| compound | space group | system | method | remark | result |
|---|---|---|---|---|---|
| ZrHfO₄ | Pc, No. 7 | Ga-Ga pair (Ga_{Hf}–Ga_{Hf}), ordered alloy | PBE0 | some electrons of Ga_Hf–Ga_Hf(-4) may be the host's own | (2−/4−) defect level above the top of the valence band 5.66 eV |
| (100)-oriented Al₃Hf₂ surface | Fdd2, No. 43 | HfAl termination above Al | r2SCAN meta-GGA | - | Δz of surface Hf (positive away from the slab center) -0.17 Å; Δz of surface Al (positive away from the slab center) 0.02 Å |
| NbAlBaO₅ | C2/c, No. 15 | substitutional K impurity at the Ba site, at the defect's most favorable μ limit | r2SCAN with HSE06 band edges | further charges may be stable | defect formation enthalpy with the Fermi energy at midgap 0.35 eV |
| C₁₆H₆O₈Pb₂ | C2/m, No. 12 | substitutional S impurity at the O site, 8j site at (0.2, 0.19, 0.79) | r2SCAN+rVV10 with HSE06 band edges | - | unpaired-electron count n_unp at a net charge of +1 1; unpaired-electron count n_unp at a net charge of 0 0.00; unpaired-electron count n_unp at a net charge of -1 1 |
| Zr₃O₃N₂ | Cmcm, No. 63 | substitutional Al impurity at the Zr site, 4c position, (x, y, z) = (0, 0.19, 0.25) | HSE06 hybrid DFT | further charges may be stable | acceptor ionization energy (0/−) 0.59 eV; (0/−) defect level below the bottom of the conduction band 3.49 eV |
| (311̄)-oriented Al₂Ca₆O surface | C2/m, No. 12 | Ca termination above Ca and Ca | r2SCAN meta-GGA | - | Δz of surface Ca (positive away from the slab center) -0.13 Å |
| (001)-oriented CuAgS surface | Pnma, No. 62 | Cu termination above Ag | r2SCAN meta-GGA | - | surface energy γ 0.46 J m-2 |
| ZnCd₄S₅ | R3m, No. 160 | interstitial S, at the defect's most favorable μ limit | r2SCAN with HSE06 band edges | - | ΔEf(q = +2) with the Fermi energy at the VBM 0.35 eV; ΔEf(q = +1) with the Fermi energy at the VBM 0.45 eV; ΔEf(q = 0) with the Fermi energy at the VBM 1.04 eV; ΔEf(q = -1) with the Fermi energy at the VBM 3.84 eV; ΔEf(q = -2) with the Fermi energy at the VBM 5.75 eV |
| Ca2SiS4 | Pnma | S vacancy, site 8d at 0.17 0.54 0.27, in the growth that favours it most | r2SCAN with HSE06 band edges | further charges may be stable | defect formation enthalpy with the Fermi energy at midgap 2.19 eV |
| (010)-oriented CuMn₃P₄O₁₆ surface | Pm, No. 6 | 2 O termination above Mn₂P₂O₄ and, on the other side, 2 O termination above CuMnP₂O₄ | r2SCAN meta-GGA | - | averaged surface energy E_surf 0.42 J m-2; tensile surface stress averaged over both faces and all in-plane directions -0.2 N/m |
| YRbO₂ | R3̄m, No. 166 | substitutional Cl impurity at the O site | r2SCAN with HSE06 band edges | - | (+/0) defect level above the top of the valence band 5.12 eV; donor ionization energy (+/0) 0.04 eV |
| MgSeO₃ | Pnma, No. 62 | substitutional Fe impurity at the Mg site | r2SCAN with HSE06 band edges | - | (+/0) defect level above the top of the valence band 1.89 eV; donor ionization energy (+/0) 3.73 eV; (0/4−) defect level above the top of the valence band 4.38 eV; (0/4−) defect level below the bottom of the conduction band 1.24 eV |
| InScY₂S₆ | R3, No. 146 | substitutional N impurity at the S site, site multiplicity 9, Wyckoff letter b, coordinates 0.04, 0.68, 0.27 | r2SCAN with HSE06 band edges | further charges may be stable | (3+/+) defect level above the top of the valence band 0.58 eV; (3+/+) defect level below the bottom of the conduction band 2.07 eV; (+/−) defect level above the top of the valence band 1.02 eV; (+/−) defect level below the bottom of the conduction band 1.63 eV |
| Sr6Y2Al4O15 | C2 | Y on Sr's site, site 2b at 0 0.94 0.5 | r2SCAN with HSE06 band edges | further charges may be stable | (+/−) defect level above the top of the valence band 5.51 eV; (+/−) defect level below the bottom of the conduction band 0.21 eV |
| (201̄)-oriented AsTeSe surface | C2/m, No. 12 | Se termination above Te | r2SCAN+rVV10 | - | surface energy γ 0.18 J m-2 |
| ZnGaInO₄ | P2/m, No. 10 | F-N pair (F_{O}–N_{O}), ordered alloy | HSE06 hybrid DFT | F_O–N_O(+4) may not be converged; N_O(+5) may not be converged | association energy (Fermi energy at the valence band edge, energy released on pairing) -3.16 eV |
| β-Ga2O3 | C2/m | In on Ga's site next to N on O's site | r2SCAN meta-GGA | - | association energy ((In_{Ga}–N_{O})⁺ formed from In_{Ga}⁰ + N_{O}⁺, energy released on pairing) -0.11 eV; association energy ((In_{Ga}–N_{O})⁰ formed from In_{Ga}⁰ + N_{O}⁰, energy released on pairing) -0.13 eV; association energy ((In_{Ga}–N_{O})⁻ formed from In_{Ga}⁰ + N_{O}⁻, energy released on pairing) -0.05 eV |
| alpha-quartz SiO₂ | P3₂21, No. 154 | substitutional As impurity at the O site | HSE06 hybrid DFT | further charges may be stable | (3+/2+) defect level above the top of the valence band 1.16 eV; (3+/2+) defect level below the bottom of the conduction band 6.65 eV; (2+/+) defect level above the top of the valence band 2.18 eV; (2+/+) defect level below the bottom of the conduction band 5.63 eV; (+/0) defect level above the top of the valence band 2.56 eV; donor ionization energy (+/0) 5.25 eV |
| (0001)-oriented Nb₆SrK₂Cl₁₈ surface | R3̄, No. 148 | a half layer of Sr termination above KCl₃, from the bulk band edges | r2SCAN meta-GGA | - | ionization energy 5.10 eV |
| AgBaTeF | P4/nmm, No. 129 | substitutional Dy impurity at the Ag site | r2SCAN+rVV10 with HSE06 band edges | 4f levels left out | (2+/+) defect level above the top of the valence band 1.62 eV; (2+/+) defect level below the bottom of the conduction band 0.90 eV; (+/0) defect level above the top of the valence band 1.71 eV; donor ionization energy (+/0) 0.81 eV; acceptor ionization energy (0/−) 2.18 eV; (0/−) defect level below the bottom of the conduction band 0.34 eV |
| wurtzite AlN | - | substitutional Sn impurity at the Al site, at the defect's most favorable μ limit | r2SCAN with HSE06 band edges | - | ΔEf(q = +1) with the Fermi energy at the VBM -0.68 eV; ΔEf(q = 0) with the Fermi energy at the VBM 4.05 eV; ΔEf(q = -1) with the Fermi energy at the VBM 8.49 eV; ΔEf(q = -2) with the Fermi energy at the VBM 14.45 eV; ΔEf(q = -3) with the Fermi energy at the VBM 20.59 eV |
| NiMnTe2 | P21/c | - | r2SCAN+rVV10 | - | energy of exfoliation 23.5 meV/Å²; exfoliation energy per atom 74 meV per atom; density of states D(EF) of the free-standing layer 0.38 per eV per atom; work function W of the 2D sheet 4.64 eV; net magnetic moment of the monolayer 3.12 μB per formula unit |
| delafossite CuRhO2 | R-3m | C on O's site | HSE06 hybrid DFT | further charges may be stable | acceptor ionization energy (0/−) 1.05 eV; (0/−) defect level below the bottom of the conduction band 1.21 eV; (−/2−) defect level above the top of the valence band 1.79 eV; (−/2−) defect level below the bottom of the conduction band 0.46 eV |
| CdS | P63mc | S on Cd's site, site 2b at 1/3 2/3 0.25 | r2SCAN+rVV10 with HSE06 band edges | - | (−/2−) defect level above the top of the valence band 1.91 eV; (−/2−) defect level below the bottom of the conduction band 0.27 eV |
| (0001)-oriented Sn₃AgCe₅ surface | P6₃/mcm, No. 193 | a half layer of Ce₂Ag termination above Ce₃Sn₃ | r2SCAN meta-GGA | - | Δz of surface Ce (positive away from the slab center) -0.09 Å; Δz of surface Ag (positive away from the slab center) 0.10 Å |
| (101)-oriented VZnO₃ surface | Cmcm, No. 63 | VZnO3 termination above VZnO3 | r2SCAN+U | - | Δz of surface Zn (positive away from the slab center) -0.08 Å; Δz of surface V (positive away from the slab center) -0.11 Å |
| hexagonal Ga₂S₃ | P6₁, No. 169 | vacancy on the Ga sublattice, Wyckoff position 6a (0.01, 0.33, 0) | HSE06 hybrid DFT | - | (3+/2+) defect level above the top of the valence band 0.01 eV; (3+/2+) defect level below the bottom of the conduction band 2.92 eV; (2+/+) defect level above the top of the valence band 0.51 eV; (2+/+) defect level below the bottom of the conduction band 2.41 eV; (+/−) defect level above the top of the valence band 0.82 eV; (+/−) defect level below the bottom of the conduction band 2.10 eV |
| (0001)-oriented La₂TeS₂ surface | P3̄m1, No. 164 | S termination above La, from the bulk band edges | HSE06 hybrid DFT | - | CBM depth below vacuum 3.49 eV |
| (101̄1)-oriented ZnBaGe surface | P6₃/mmc, No. 194 | a half layer of Ba termination above Zn | r2SCAN meta-GGA | - | Δz of surface Ba (positive away from the slab center) -0.24 Å |
| ScPtZn | Cmcm | dilute S solute | r2SCAN meta-GGA | it replaces Pt | ΔH_sol at saturation 1.57 eV; ΔV 3.6 Å³ per solute atom |
| YₓCa₁₋ₓTiO₃ (x = 0.375) | Pnma, No. 62 | randomly mixed alloy | r2SCAN+U | - | volume 11.3 Å3/atom |
| C14 Laves phase Cu₃Mg₂Si | - | single phosphorus impurity atom | r2SCAN meta-GGA | it replaces Si; with a chemical potential of -0.85 eV for the replaced atom | heat of solution ΔH_sol from the pure element -1.00 eV |